Compound	System	Functional	Lattice thermal conductivity (a) [W/(m K)]	Lattice thermal conductivity (b) [W/(m K)]	Lattice thermal conductivity (c) [W/(m K)]
Sr₂LuNbO₆ double perovskite	at 300 K	DFT-r2SCAN	3.0	3.0	3.0